Computed values

PBEsol gives rhombohedral Hg2 Se1 Sn2 Te3 (space group R-3m, #166) a volume of 28 Å³/atom.
HSEsol gives trigonal Al1 As2 In5 P4 (space group P3m1, #156) a theoretical lowest direct band-gap energy E_dir of 0.966 eV.
PET-OMat-S (machine-learned potential) gives Lu3Ga2Al2N7 (space group R3m) (remark: without LO-TO splitting) a maximum zone-center phonon frequency (no LO-TO splitting) of 667 1/cm.
PBEsol predicts that SrNb2Se6 (space group P-31m) (remark: doubtful: the gap is so narrow that the bands may be inverted) has a hole conductivity effective mass (directional harmonic mean) of 0.201 m0.